DFT results

Calculations on the reaction Sn(NH2)* + F* + NH3(g) → Sn(NH2)2* + HF(g) at a top Sn atom (originally bonded to 5 O and 1 F) on fluorinated rutile SnO2(110), with 9.3 F per nm² (1.29 nm² cell) with rev-vdW-DF2//r2SCAN+rVV10 (remark: not checked against measurements; a state may be metastable; sensitive to the slab's thickness) yield an energy of reaction for ligand uptake of 2.15 eV.
Calculations on the reaction Hf(OCH3)3* + F* + Si(CH3)3(OCH3)(g) → Hf(OCH3)4* + SiF(CH3)3(g) at a top Hf atom (originally bonded to 6 F) on non-crystalline HfF4 (1.39 nm² cell) with ωB97M-V//r2SCAN+rVV10 (remark: not checked against measurements; a state may be metastable; one site of one small amorphous model) yield an energy of reaction for ligand uptake of -0.05 eV.
Calculations on the reaction Al(PMe3)* + PMe3(g) → Al(PMe3)2* at a top Al atom (originally bonded to 5 F) on α-AlF3(11-20) (1.39 nm² cell) with ωB97M-V//r2SCAN+rVV10 (remark: not checked against measurements; a state may be metastable) yield an energy of reaction for ligand uptake of -0.15 eV.
With ωB97M-V//r2SCAN+rVV10, we obtain for the reaction Si(Me2amd)* + H(Me2amd)(g) → Si(Me2amd)2* + H* (on O) (Me2amd = N,N'-dimethylacetamidinate) at a top Si atom (originally bonded to 4 O) on a-SiO2 with 1.4 free OH/nm² (1.45 nm² cell) (remark: not checked against measurements; a state may be metastable; another Si also takes a fifth neighbour, which the equation doesn't show; one patch of a glass that a learned potential made; the site is in a strained three-membered ring; the surface is metastable, as it has a lower form) an energy of reaction for ligand uptake of -0.07 eV.